Simulation summary

[G0W0@ωB97X-D3(BJ)//ωB97X-D3(BJ)] gaseous SiFCl2Br, name: bromodichlorofluorosilane: negative of the energy of occupied level 1 relative to vacuum, counted from the highest, degenerate levels grouped = 11.7 eV, negative of the energy of occupied level 2 relative to vacuum, counted from the highest, degenerate levels grouped = 12.6 eV, negative of the energy of occupied level 3 relative to vacuum, counted from the highest, degenerate levels grouped = 13.0 eV, negative of the energy of occupied level 4 relative to vacuum, counted from the highest, degenerate levels grouped = 13.5 eV, negative of the energy of occupied level 5 relative to vacuum, counted from the highest, degenerate levels grouped = 14.4 eV, negative of the energy of occupied level 6 relative to vacuum, counted from the highest, degenerate levels grouped = 14.8 eV
[G0W0@ωB97X-D3(BJ)//ωB97X-D3(BJ)] gaseous CoCp(NCMe), name: (acetonitrile)(cyclopentadienyl)cobalt (remark: not checked against measurements; a ground state's spin is unsure): negative of the energy of occupied level 1 relative to vacuum, counted from the highest, degenerate levels grouped = 7.2 eV, negative of the energy of occupied level 2 relative to vacuum, counted from the highest, degenerate levels grouped = 7.6 eV, negative of the energy of occupied level 3 relative to vacuum, counted from the highest, degenerate levels grouped = 8.0 eV, negative of the energy of occupied level 4 relative to vacuum, counted from the highest, degenerate levels grouped = 8.1 eV, negative of the energy of occupied level 5 relative to vacuum, counted from the highest, degenerate levels grouped = 8.3 eV, negative of the energy of occupied level 6 relative to vacuum, counted from the highest, degenerate levels grouped = 8.8 eV
[G0W0@ωB97X-D3(BJ)//ωB97X-D3(BJ)] gaseous MoF, name: molybdenum monofluoride (remark: not checked against measurements): negative of the energy of occupied level 1 relative to vacuum, counted from the highest, degenerate levels grouped = 8.0 eV, negative of the energy of occupied level 2 relative to vacuum, counted from the highest, degenerate levels grouped = 8.6 eV, negative of the energy of occupied level 3 relative to vacuum, counted from the highest, degenerate levels grouped = 9.2 eV, negative of the energy of occupied level 4 relative to vacuum, counted from the highest, degenerate levels grouped = 13.2 eV, negative of the energy of occupied level 5 relative to vacuum, counted from the highest, degenerate levels grouped = 13.9 eV, negative of the energy of occupied level 6 relative to vacuum, counted from the highest, degenerate levels grouped = 14.2 eV
[G0W0@ωB97X-D3(BJ)//ωB97X-D3(BJ)] gaseous GeClI, name: chloroiodogermylene: negative of the energy of occupied level 1 relative to vacuum, counted from the highest, degenerate levels grouped = 9.7 eV, negative of the energy of occupied level 2 relative to vacuum, counted from the highest, degenerate levels grouped = 10.0 eV, negative of the energy of occupied level 3 relative to vacuum, counted from the highest, degenerate levels grouped = 10.2 eV, negative of the energy of occupied level 4 relative to vacuum, counted from the highest, degenerate levels grouped = 12.3 eV, negative of the energy of occupied level 5 relative to vacuum, counted from the highest, degenerate levels grouped = 12.7 eV, negative of the energy of occupied level 6 relative to vacuum, counted from the highest, degenerate levels grouped = 16.7 eV
[G0W0@ωB97X-D3(BJ)//ωB97X-D3(BJ)] gaseous AlH3(NHMe2), name: (dimethylamine)trihydridoaluminium: negative of the energy of occupied level 1 relative to vacuum, counted from the highest, degenerate levels grouped = 10.1 eV
[G0W0@ωB97X-D3(BJ)//ωB97X-D3(BJ)] gaseous LaCl3(C2H4), name: trichloro(ethylene)lanthanum (remark: not checked against measurements): negative of the energy of occupied level 1 relative to vacuum, counted from the highest, degenerate levels grouped = 11.1 eV, negative of the energy of occupied level 2 relative to vacuum, counted from the highest, degenerate levels grouped = 11.5 eV, negative of the energy of occupied level 3 relative to vacuum, counted from the highest, degenerate levels grouped = 12.0 eV, negative of the energy of occupied level 4 relative to vacuum, counted from the highest, degenerate levels grouped = 12.6 eV, negative of the energy of occupied level 5 relative to vacuum, counted from the highest, degenerate levels grouped = 14.7 eV, negative of the energy of occupied level 6 relative to vacuum, counted from the highest, degenerate levels grouped = 16.6 eV
[G0W0@ωB97X-D3(BJ)//ωB97X-D3(BJ)] gaseous BCl2(NH3), name: amminedichloroboron (remark: not checked against measurements): negative of the energy of occupied level 1 relative to vacuum, counted from the highest, degenerate levels grouped = 6.9 eV, negative of the energy of occupied level 2 relative to vacuum, counted from the highest, degenerate levels grouped = 10.8 eV, negative of the energy of occupied level 3 relative to vacuum, counted from the highest, degenerate levels grouped = 11.3 eV, negative of the energy of occupied level 4 relative to vacuum, counted from the highest, degenerate levels grouped = 11.5 eV, negative of the energy of occupied level 5 relative to vacuum, counted from the highest, degenerate levels grouped = 11.9 eV, negative of the energy of occupied level 6 relative to vacuum, counted from the highest, degenerate levels grouped = 12.5 eV
[G0W0@ωB97X-D3(BJ)//ωB97X-D3(BJ)] gaseous dmap, name: 1-dimethylamino-2-propoxyl radical (remark: not checked against measurements): negative of the energy of occupied level 1 relative to vacuum, counted from the highest, degenerate levels grouped = 8.5 eV, negative of the energy of occupied level 2 relative to vacuum, counted from the highest, degenerate levels grouped = 8.6 eV, negative of the energy of occupied level 3 relative to vacuum, counted from the highest, degenerate levels grouped = 9.6 eV, negative of the energy of occupied level 4 relative to vacuum, counted from the highest, degenerate levels grouped = 10.1 eV, negative of the energy of occupied level 5 relative to vacuum, counted from the highest, degenerate levels grouped = 11.3 eV, negative of the energy of occupied level 6 relative to vacuum, counted from the highest, degenerate levels grouped = 12.8 eV
[G0W0@ωB97X-D3(BJ)//ωB97X-D3(BJ)] gaseous BiI2, name: bismuth diiodide (remark: not checked against measurements): negative of the energy of occupied level 1 relative to vacuum, counted from the highest, degenerate levels grouped = 7.9 eV, negative of the energy of occupied level 2 relative to vacuum, counted from the highest, degenerate levels grouped = 9.5 eV, negative of the energy of occupied level 3 relative to vacuum, counted from the highest, degenerate levels grouped = 9.7 eV, negative of the energy of occupied level 4 relative to vacuum, counted from the highest, degenerate levels grouped = 9.9 eV, negative of the energy of occupied level 5 relative to vacuum, counted from the highest, degenerate levels grouped = 10.2 eV, negative of the energy of occupied level 6 relative to vacuum, counted from the highest, degenerate levels grouped = 10.8 eV
[G0W0@ωB97X-D3(BJ)//ωB97X-D3(BJ)] gaseous SeH(NH2), name: amidohydridoselenium: negative of the energy of occupied level 1 relative to vacuum, counted from the highest, degenerate levels grouped = 9.3 eV, negative of the energy of occupied level 2 relative to vacuum, counted from the highest, degenerate levels grouped = 10.6 eV, negative of the energy of occupied level 3 relative to vacuum, counted from the highest, degenerate levels grouped = 12.6 eV, negative of the energy of occupied level 4 relative to vacuum, counted from the highest, degenerate levels grouped = 15.3 eV, negative of the energy of occupied level 5 relative to vacuum, counted from the highest, degenerate levels grouped = 17.2 eV
[G0W0@ωB97X-D3(BJ)//ωB97X-D3(BJ)] gaseous LuOCl, name: chlorooxolutetium (remark: not checked against measurements): negative of the energy of occupied level 1 relative to vacuum, counted from the highest, degenerate levels grouped = 9.4 eV, negative of the energy of occupied level 2 relative to vacuum, counted from the highest, degenerate levels grouped = 9.8 eV, negative of the energy of occupied level 3 relative to vacuum, counted from the highest, degenerate levels grouped = 11.2 eV, negative of the energy of occupied level 4 relative to vacuum, counted from the highest, degenerate levels grouped = 11.9 eV, negative of the energy of occupied level 5 relative to vacuum, counted from the highest, degenerate levels grouped = 15.8 eV, negative of the energy of occupied level 6 relative to vacuum, counted from the highest, degenerate levels grouped = 16.0 eV
[G0W0@ωB97X-D3(BJ)//ωB97X-D3(BJ)] gaseous SnH2(NMe2), name: (dimethylamido)dihydridotin (remark: not checked against measurements): negative of the energy of occupied level 1 relative to vacuum, counted from the highest, degenerate levels grouped = 7.5 eV, negative of the energy of occupied level 2 relative to vacuum, counted from the highest, degenerate levels grouped = 8.4 eV, negative of the energy of occupied level 3 relative to vacuum, counted from the highest, degenerate levels grouped = 9.4 eV, negative of the energy of occupied level 4 relative to vacuum, counted from the highest, degenerate levels grouped = 11.2 eV, negative of the energy of occupied level 5 relative to vacuum, counted from the highest, degenerate levels grouped = 11.4 eV, negative of the energy of occupied level 6 relative to vacuum, counted from the highest, degenerate levels grouped = 11.6 eV
[G0W0@ωB97X-D3(BJ)//ωB97X-D3(BJ)] gaseous CuI, name: copper monoiodide (remark: not checked against measurements): negative of the energy of occupied level 1 relative to vacuum, counted from the highest, degenerate levels grouped = 8.9 eV, negative of the energy of occupied level 2 relative to vacuum, counted from the highest, degenerate levels grouped = 9.8 eV, negative of the energy of occupied level 3 relative to vacuum, counted from the highest, degenerate levels grouped = 11.1 eV, negative of the energy of occupied level 4 relative to vacuum, counted from the highest, degenerate levels grouped = 11.4 eV, negative of the energy of occupied level 5 relative to vacuum, counted from the highest, degenerate levels grouped = 11.6 eV, negative of the energy of occupied level 6 relative to vacuum, counted from the highest, degenerate levels grouped = 20.0 eV
[G0W0@ωB97X-D3(BJ)//ωB97X-D3(BJ)] gaseous BiH, name: bismuth monohydride (remark: not checked against measurements): negative of the energy of occupied level 1 relative to vacuum, counted from the highest, degenerate levels grouped = 8.5 eV, negative of the energy of occupied level 2 relative to vacuum, counted from the highest, degenerate levels grouped = 10.7 eV, negative of the energy of occupied level 3 relative to vacuum, counted from the highest, degenerate levels grouped = 11.2 eV, negative of the energy of occupied level 4 relative to vacuum, counted from the highest, degenerate levels grouped = 17.5 eV, negative of the energy of occupied level 5 relative to vacuum, counted from the highest, degenerate levels grouped = 19.4 eV
[G0W0@ωB97X-D3(BJ)//ωB97X-D3(BJ)] gaseous Se(vinyl)2, name: divinylselenium: negative of the energy of occupied level 1 relative to vacuum, counted from the highest, degenerate levels grouped = 8.2 eV, negative of the energy of occupied level 2 relative to vacuum, counted from the highest, degenerate levels grouped = 10.5 eV, negative of the energy of occupied level 3 relative to vacuum, counted from the highest, degenerate levels grouped = 11.4 eV, negative of the energy of occupied level 4 relative to vacuum, counted from the highest, degenerate levels grouped = 12.3 eV, negative of the energy of occupied level 5 relative to vacuum, counted from the highest, degenerate levels grouped = 14.4 eV, negative of the energy of occupied level 6 relative to vacuum, counted from the highest, degenerate levels grouped = 14.8 eV
[G0W0@ωB97X-D3(BJ)//ωB97X-D3(BJ)] gaseous WFCl, name: chlorofluorotungsten (remark: not checked against measurements; a ground state's spin is unsure): negative of the energy of occupied level 1 relative to vacuum, counted from the highest, degenerate levels grouped = 7.7 eV, negative of the energy of occupied level 2 relative to vacuum, counted from the highest, degenerate levels grouped = 9.3 eV, negative of the energy of occupied level 3 relative to vacuum, counted from the highest, degenerate levels grouped = 9.5 eV, negative of the energy of occupied level 4 relative to vacuum, counted from the highest, degenerate levels grouped = 13.1 eV, negative of the energy of occupied level 5 relative to vacuum, counted from the highest, degenerate levels grouped = 13.9 eV, negative of the energy of occupied level 6 relative to vacuum, counted from the highest, degenerate levels grouped = 16.0 eV
[G0W0@ωB97X-D3(BJ)//ωB97X-D3(BJ)] gaseous As(CF3), name: (trifluoromethyl)arsenic (remark: not checked against measurements): negative of the energy of occupied level 1 relative to vacuum, counted from the highest, degenerate levels grouped = 10.2 eV, negative of the energy of occupied level 2 relative to vacuum, counted from the highest, degenerate levels grouped = 11.6 eV, negative of the energy of occupied level 3 relative to vacuum, counted from the highest, degenerate levels grouped = 12.2 eV, negative of the energy of occupied level 4 relative to vacuum, counted from the highest, degenerate levels grouped = 15.3 eV, negative of the energy of occupied level 5 relative to vacuum, counted from the highest, degenerate levels grouped = 15.9 eV, negative of the energy of occupied level 6 relative to vacuum, counted from the highest, degenerate levels grouped = 16.7 eV
[G0W0@ωB97X-D3(BJ)//ωB97X-D3(BJ)] gaseous Cu(N2), name: (dinitrogen)copper (remark: not checked against measurements): negative of the energy of occupied level 1 relative to vacuum, counted from the highest, degenerate levels grouped = 7.4 eV, negative of the energy of occupied level 2 relative to vacuum, counted from the highest, degenerate levels grouped = 9.8 eV, negative of the energy of occupied level 3 relative to vacuum, counted from the highest, degenerate levels grouped = 15.7 eV, negative of the energy of occupied level 4 relative to vacuum, counted from the highest, degenerate levels grouped = 16.9 eV, negative of the energy of occupied level 5 relative to vacuum, counted from the highest, degenerate levels grouped = 19.1 eV, negative of the energy of occupied level 6 relative to vacuum, counted from the highest, degenerate levels grouped = 34.8 eV
[G0W0@ωB97X-D3(BJ)//ωB97X-D3(BJ)] gaseous Ge(SiH3)3, name: tris(silyl)germanium (remark: not checked against measurements): negative of the energy of occupied level 1 relative to vacuum, counted from the highest, degenerate levels grouped = 7.8 eV, negative of the energy of occupied level 2 relative to vacuum, counted from the highest, degenerate levels grouped = 9.9 eV, negative of the energy of occupied level 3 relative to vacuum, counted from the highest, degenerate levels grouped = 10.1 eV, negative of the energy of occupied level 4 relative to vacuum, counted from the highest, degenerate levels grouped = 12.6 eV, negative of the energy of occupied level 5 relative to vacuum, counted from the highest, degenerate levels grouped = 12.8 eV, negative of the energy of occupied level 6 relative to vacuum, counted from the highest, degenerate levels grouped = 15.0 eV
[G0W0@ωB97X-D3(BJ)//ωB97X-D3(BJ)] gaseous Ir(Me-amd)(cod), name: (1,5-cyclooctadiene)(N,N'-dimethylacetamidinato)iridium (remark: not checked against measurements): negative of the energy of occupied level 1 relative to vacuum, counted from the highest, degenerate levels grouped = 6.8 eV, negative of the energy of occupied level 2 relative to vacuum, counted from the highest, degenerate levels grouped = 7.1 eV, negative of the energy of occupied level 3 relative to vacuum, counted from the highest, degenerate levels grouped = 7.4 eV, negative of the energy of occupied level 4 relative to vacuum, counted from the highest, degenerate levels grouped = 8.0 eV, negative of the energy of occupied level 5 relative to vacuum, counted from the highest, degenerate levels grouped = 8.8 eV, negative of the energy of occupied level 6 relative to vacuum, counted from the highest, degenerate levels grouped = 9.1 eV
[G0W0@ωB97X-D3(BJ)//ωB97X-D3(BJ)] gaseous TaO(NH2), name: amidooxotantalum (remark: not checked against measurements; spin-contaminated): negative of the energy of occupied level 1 relative to vacuum, counted from the highest, degenerate levels grouped = 7.3 eV, negative of the energy of occupied level 2 relative to vacuum, counted from the highest, degenerate levels grouped = 11.1 eV, negative of the energy of occupied level 3 relative to vacuum, counted from the highest, degenerate levels grouped = 12.2 eV, negative of the energy of occupied level 4 relative to vacuum, counted from the highest, degenerate levels grouped = 12.4 eV, negative of the energy of occupied level 5 relative to vacuum, counted from the highest, degenerate levels grouped = 14.7 eV, negative of the energy of occupied level 6 relative to vacuum, counted from the highest, degenerate levels grouped = 17.5 eV
[G0W0@ωB97X-D3(BJ)//ωB97X-D3(BJ)] gaseous TiCl4(CO), name: carbonyltetrachlorotitanium (remark: not checked against measurements): negative of the energy of occupied level 1 relative to vacuum, counted from the highest, degenerate levels grouped = 11.7 eV, negative of the energy of occupied level 2 relative to vacuum, counted from the highest, degenerate levels grouped = 11.9 eV, negative of the energy of occupied level 3 relative to vacuum, counted from the highest, degenerate levels grouped = 12.8 eV, negative of the energy of occupied level 4 relative to vacuum, counted from the highest, degenerate levels grouped = 13.1 eV, negative of the energy of occupied level 5 relative to vacuum, counted from the highest, degenerate levels grouped = 13.4 eV, negative of the energy of occupied level 6 relative to vacuum, counted from the highest, degenerate levels grouped = 13.8 eV
[G0W0@ωB97X-D3(BJ)//ωB97X-D3(BJ)] gaseous Nb(O)Me3, name: trimethyloxoniobium (remark: not checked against measurements): negative of the energy of occupied level 1 relative to vacuum, counted from the highest, degenerate levels grouped = 10.3 eV, negative of the energy of occupied level 2 relative to vacuum, counted from the highest, degenerate levels grouped = 10.6 eV, negative of the energy of occupied level 3 relative to vacuum, counted from the highest, degenerate levels grouped = 12.1 eV, negative of the energy of occupied level 4 relative to vacuum, counted from the highest, degenerate levels grouped = 12.1 eV, negative of the energy of occupied level 5 relative to vacuum, counted from the highest, degenerate levels grouped = 13.8 eV, negative of the energy of occupied level 6 relative to vacuum, counted from the highest, degenerate levels grouped = 14.2 eV
[G0W0@ωB97X-D3(BJ)//ωB97X-D3(BJ)] gaseous Al(CH2SiMe3)Cl2, name: dichloro(trimethylsilylmethyl)aluminium: negative of the energy of occupied level 1 relative to vacuum, counted from the highest, degenerate levels grouped = 10.3 eV